Calculated properties

GGA-PBEsol predicts that monoclinic InGaPSb in Cm has a density of electronic states g(E) within roughly 0.4 eV on either side of the Fermi level of 0.083 states/eV per atom. r²SCAN gives a hexagonal HfZr3(11-20) slab in P-6m2 (6.4 Å film) a calculated E_g of 0.00 eV. PET-OMat-S (machine-learned potential) gives orthorhombic NbW2MoSi8 in Cmmm (remark: without LO-TO splitting) a maximum zone-center phonon frequency (no LO-TO splitting) of 419 cm-1. HSE06@PBE gives a tetragonal MgF2(001) slab (6.0 Å film) an E_vac − E_CBM of 1.65 eV. GGA-PBEsol gives an orthorhombic PtPdSi2(010) slab in Pmn2_1 (11.1 Å film) a density of electronic states g(E) within roughly 0.2 eV on either side of the Fermi level of 0.316 states/eV per atom. RPBE gives a tetragonal SnO2(100) slab in P4_2/nmc (10.8 Å film) an E_vac − E_CBM of 6.14 eV. Experiment gives SnO2 (rutile, P42/mnm) an electron affinity of 4.5 eV (approximate, from conduction band minimum versus vacuum). PET-OMat-S (machine-learned potential) predicts that trigonal TiMoC in P3m1 (remark: without LO-TO splitting) has a maximum zone-center phonon frequency (no LO-TO splitting) of 680 cm-1. GGA-PBEsol predicts that TiV3O8 in C2/m has a lattice constant a of 9.099 Å, a length of lattice vector b of 5.682 Å, a c-axis lattice parameter of 4.552 Å, a crystallographic density D_x of 4.639 g/cm^3, an average nearest-neighbor distance of 1.903 Å and an interaxial angle β in the conventional cell of 90.30 °. SevenNet-0 (machine-learned potential) gives the (11-20) surface of wurtzite GaP in P63mc (9.6 Å film) a surface energy per unit area of 0.65 J/m^2. In experiments on GaP (F-43m), the surface energy is 2.6 J/m² (single crystal, (100) face, indentation bend fracture). PBE+SOC gives a zinc-blende GaAs(110) slab in F-43m (6.0 Å film) (remark: doubtful: it includes the strain energy of another functional's geometry) a surface energy per unit area of 0.62 J/m^2. In the lab, it shows a surface energy of 0.86 J/m² (zinc-blende, (110) face). GGA-PBE predicts that a zinc-blende InP(110) slab in F-43m (10.5 Å film) has an E_vac − E_CBM of 4.13 eV. Experimentally, it has an electron affinity of 4.38 eV (single crystal, (110) face, photoelectric threshold minus gap). GGA-PBE predicts that a neutral hydrogen interstitial defect in orthorhombic BaTiO3 in Amm2 (30-atom cell, from the pure elements) has a formation enthalpy of 1.17 eV.